| Formula | Case | Method | Closest N-Rh separation at the solute atom [Å] | Bader charge of solute N [e] | Voronoi polyhedral volume of the N solute atom [Å³] |
|---|---|---|---|---|---|
| Rh (fcc) sigma-3 (111)[1-10] symmetric tilt grain boundary containing N | site of lowest segregation energy, one solute atom per 0.75 nm² | DFT (r2SCAN) | 2.00 | -0.91 | 8.0 |